Computed values

According to r2SCAN+rVV10, Pt2RhTe6 in C2/m has an EFG tensor eigenvalue Vzz for Pt of 8.19 ×10²¹ V/m² and an asymmetry parameter of the electric field gradient at Pt of 0.05.